DFT results

According to LAK on r²SCAN geometries, an O atom (bonded to 2 In and 2 Zn; 3.50 Å from the defect) at interstitial H (charge +1; as a hydroxyl; nearest metals Zn at 2.4 Å, Zn at 2.5 Å, In at 2.7 Å, Ga at 3.5 Å and In at 3.6 Å) in low-density amorphous structure of InGaZnO4 at 5.24 grams per cubic centimetre (remark: such values missed their lab check; a learned potential made the glass) has an electric quadrupole coupling constant C_Q of the O-17 nucleus of 1.58 MHz. At the DD-PBE0 on HSE06 geometries level, a complex of H at an interstitial site and a native O interstitial (H_i–O_i) in alpha-quartz SiO2 (charge 0, spin 1/2, about C1 symmetry, nucleus: O with 2 Si at 1.64 to 1.68 Å, 2.08 Å from the atom with the most spin) shows an isotropic ¹⁷O hyperfine constant A_iso of -38.2 MHz, an A_dip(¹⁷O) (A∥ = A_iso + 2A_dip) of -40.0 MHz, a quadrupolar coupling constant χ of oxygen-17 of 4.12 MHz and a Voronoi spin population of the atom of 0.214 electrons. According to transition-state theory on r²SCAN+rVV10, the etch step H2O2(g) → H2O (near the surface, with no covalent bond to it) + O (on its neighbour Si and the site's own Si), with the surface's Si-Si (the named bond) parted (the first reaction of H2O2 near the Si-Si back bond of (*Si)2SiF2; once the site has reacted with 1 HF) on Si(111) whose top-layer Si atoms each carry one H (1.15 nm^2 surface supercell) (remark: this method missed its lab check on barriers; another bond may react more easily) has a common logarithm of the reaction frequency per free site in s⁻¹ at 25 °C, gas supplied at 1 Torr of 1.3, a common logarithm of the reaction frequency per free site in s⁻¹ at 250 °C, gas supplied at 1 Torr of 1.4, a common logarithm of the reaction frequency per free site in s⁻¹ at 600 °C, gas supplied at 1 Torr of 1.7, a log10 of the kinetic constant in s⁻¹ for the adsorbed molecule passing over the barrier at 25 °C of 6.8, a log10 of the kinetic constant in s⁻¹ for the adsorbed molecule passing over the barrier at 250 °C of 8.8 and a log10 of the kinetic constant in s⁻¹ for the adsorbed molecule passing over the barrier at 600 °C of 9.9. At the B3LYP-D4/C-PCM level, aqueous GeH(GeH3)2-H (before any attack on the bond shown by the dash) shows an internuclear distance of the scissile Ge–H bond to the leaving group of 1.546 Å. At the optB88-vdW//rev-vdW-DF2 level, the reaction OH* → H* + O* on Si-terminated tetragonal MoSi2(112) precovered with 14.5 O per nm² (1.24 nm² cell) (remark: the same calculation in rev-vdW-DF2 missed its lab check on clean surfaces' barriers; the layer has a lower arrangement that the search missed; the surface itself rearranges; counts from the reactant's rearranged layer; the top may be too high, as its layer is in a higher form than the reactant's; may include a further rebuilding of the surface) shows an ETS(covered) − ETS(clean), both relative to the gas phase of 0.00 eV. According to binary-encounter-Bethe (BEB) theory on Hartree-Fock orbitals with an ωB97M-V threshold, gaseous AlF2 (name: aluminium difluoride) (remark: not checked against measurements) has a maximum total electron-impact ionization cross section of 4.35 Å² and a peak position of the electron-impact ionization cross section of 96 eV. According to rev-vdW-DF2//r²SCAN+rVV10, the ligand transfer F* + AlCl(CH3)2 → CH3* + AlFCl(CH3), which hands CH3 to a top Hf atom (originally bonded to 5 F and 3 O; already with 2 CH3 in place of as many F) on fluorine-terminated m-HfO2(-111) with a F surface density of 18.3 nm⁻² (1.31 nm^2 surface supercell) (remark: r2SCAN+rVV10 missed its lab check on barriers; a higher saddle may lie on the way; a surface atom is also pulled from its site; the barrier may be largely the molecule's release from another site; the starting surface has a lower form; the surface is metastable, as it has a lower form) has an activation barrier relative to the adsorbed state of 1.16 eV, a transition-state energy vs. reactants at infinite separation of 0.04 eV, a reverse activation energy from the adsorbed products of 1.10 eV and an effective activation energy Ea,eff (largest uphill climb from any state to a later one, desorption included) of 1.89 eV. According to rev-vdW-DF2, the reaction Ru(tmm)(CO)3* → Ru(tmm)(CO)2* + CO* on Ru(0001) precovered with 10.1 O per nm² (1.59 nm² cell, tmm: trimethylenemethane) (remark: this method missed its lab check on clean surfaces' barriers; the clean surface's value is doubtful) has an ETS(covered) − ETS(clean), both relative to the gas phase of 1.94 eV.